First-principles data

Crystal & Space group & System & Functional & Remark & Result \\
\hline
AlAsTeZn & R3m & - & DFT-LDA & - & directional harmonic mean hole mass ⟨1/mh*⟩⁻¹ 0.207 m_0 \\
S2Se2TiW & Cm & - & rVV10 & - & enthalpy of formation -0.85 eV per atom \\
As4GaIn4P & Imm2 & -1.6% [010] uniaxial strain & HSE & - & calculated VBM–CBM gap 0.60 eV \\
Al6CaPd & P4/mmm & - & SG4 & - & enthalpy of formation -0.34 eV per atom \\
AsBi3Mg2 & C2 & - & WC & doubtful: it includes the strain energy of another functional's geometry & enthalpy of formation -0.12 eV per atom \\
AuCMo2 & R-3m & - & r²SCAN & - & average DOS within approximately ±0.2 eV of the Fermi level 0.608 states/eV per atom; mean Fermi velocity ⟨vF⟩ 4.219 10⁵ m/s; direction-averaged Drude plasma frequency 4.815 eV; basal-plane Drude plasma energy ħω_p 4.691 eV; ħω_p,c 5.054 eV; ρ × λ (directional average) 9.951 10⁻¹⁶ Ω m² \\
Cd4HgTe5 & I-4 & - & r²SCAN & - & me* 0.07 m_0 \\
Ce2O2Te & P-3m1 & - & GGA-PBEsol & - & a 3.986 Å; c-axis lattice parameter 7.352 Å; volumetric mass density 7.219 g/cc; average nearest-neighbor distance 2.494 Å \\